Simulation summary

MS2 run on Nb3V2TaN6 (P-62m), (10-10) face, 13.0 Å slab (remark: doubtful: it includes the strain energy of another functional's geometry) finished: surface energy = 3.1 J/m²
LDA run on CaMnSi (P4/nmm), (100) surface, 7.8 Å film (remark: doubtful: it includes the strain energy of another functional's geometry) finished: surface energy = 1.4 J/m²
PBE run on L12 Pt3Ni (Pm-3m), (111) surface, 9.0 Å film (remark: not the ground state) finished: surface energy = 1.6 J/m²
WC run on hcp aluminum (P6_3/mmc), (0001) face, 4.7 Å slab finished: surface energy = 0.9 J/m² [experiment: Al (fcc, Fm-3m): mean surface energy = 1.1 J/m²]
SevenNet-l3i5 (machine-learned potential) run on CoSr2H6 (Fm-3m), (111) face, 4.3 Å slab finished: surface energy = 0.4 J/m²
PET-OMat-S (machine-learned potential) run on TiZrSi4 (Pmmn), (010) face, 7.2 Å slab finished: surface energy = 1.6 J/m²
r2SCAN run on Bi4S3Te3 (Cm), (010) face, 6.3 Å slab (remark: doubtful: it includes the strain energy of another functional's geometry) finished: surface energy = 0.4 J/m²
PBEsol run on NbTiGeSi3 (C2), (100) face, 6.3 Å slab finished: surface energy = 2.1 J/m²
PBEsol run on wurtzite InN (P63mc), (11-20) surface, 7.1 Å film finished: surface energy = 1.4 J/m²
EAM (force field) run on Co3Fe (P-6m2), (11-20) face, 7.4 Å slab finished: surface energy = 2.2 J/m²
PBE run on rock salt niobium monocarbide, (001) face, 4.5 Å slab finished: surface energy = 1.5 J/m² [experiment: NbC (Fm-3m): mean surface energy = 2.35 J/m²]
revPBE+D3(BJ) run on ZnMgO2 (Pmc2_1), (010) face, 5.6 Å slab (remark: doubtful: it includes the strain energy of another functional's geometry) finished: surface energy = 1.7 J/m²
PET-MAD-S 1.6 (machine-learned potential) run on chalcostibite copper antimony disulfide, (100) face, 9.0 Å slab finished: surface energy = 0.5 J/m²
PBEsol run on Zn6TeS2Se3 (C2), (100) face, 17.9 Å slab finished: surface energy = 0.5 J/m²
PBE run on HgZn2Mg3O6 (C2), (100) face, 14.7 Å slab (remark: doubtful: it includes the strain energy of another functional's geometry) finished: surface energy = 1.1 J/m²
LDA run on L12 PdCu3 (Pm-3m), (111) surface, 6.4 Å film (remark: doubtful: it includes the strain energy of another functional's geometry) finished: surface energy = 1.9 J/m²
r2SCAN run on L12 InAg3, (111) face, 9.6 Å slab (remark: doubtful: it includes the strain energy of another functional's geometry) finished: surface energy = 0.7 J/m²
PET-OMat-S (machine-learned potential) run on Fe2KAs2 (I4/mmm), (101) face, 7.2 Å slab finished: surface energy = 0.8 J/m²
PET-OMAD-S+D3(BJ) (machine-learned potential) run on Ga2AlAs3 (Imm2), (010) surface, 18.1 Å film finished: surface energy = 0.9 J/m²
optB88-vdW run on HfBaN2 (R3m), (11-20) face, 7.3 Å slab finished: surface energy = 1.0 J/m²
LDA run on 2H-copper indium oxide, (11-20) face, 8.4 Å slab (remark: doubtful: it includes the strain energy of another functional's geometry) finished: surface energy = 1.1 J/m²
PET-OMat-S (machine-learned potential) run on Hf3As2S3 (P-62m), (10-10) face, 12.4 Å slab finished: surface energy = 1.2 J/m²
LAK run on Cd2BaP2 (P-3m1), (10-11) face, 3.4 Å slab (remark: doubtful: it includes the strain energy of another functional's geometry) finished: surface energy = 0.5 J/m²
PW91 run on orthorhombic PtSi (Pnma), (010) surface, 9.1 Å film (remark: doubtful: it includes the strain energy of another functional's geometry) finished: surface energy = 1.5 J/m²
PBE run on InGa2Sb2Bi (P3m1), (11-20) face, 6.7 Å slab (remark: doubtful: it includes the strain energy of another functional's geometry) finished: surface energy = 0.4 J/m²
MACE-MPA-0 (machine-learned potential) run on Ti2N2O (Cmc2_1), (010) face, 9.1 Å slab finished: surface energy = 1.2 J/m²
PBE run on NiCoFe (P2/m), (001) face, 18.4 Å slab finished: surface energy = 2.0 J/m²
PBE run on HfCaO2F2 (R3m), (11-20) face, 7.3 Å slab (remark: doubtful: it includes the strain energy of another functional's geometry) finished: surface energy = 0.4 J/m²
PET-OMat-S (machine-learned potential) run on half-Heusler MgLiAs, (110) face, 6.6 Å slab finished: surface energy = 0.7 J/m²
WC run on body-centered cubic vanadium, (110) face, 8.5 Å slab (remark: doubtful: it includes the strain energy of another functional's geometry) finished: surface energy = 2.6 J/m² [experiment: V (bcc, Im-3m): mean surface energy = 2.5 J/m²]
vdW-DF-cx run on P2-sodium cobalt oxide, (11-20) face, 7.3 Å slab (remark: doubtful: it includes the strain energy of another functional's geometry) finished: surface energy = 1.8 J/m²
r2SCAN run on Al2InN2P (P3m1), (11-20) face, 3.5 Å slab finished: surface energy = 0.8 J/m²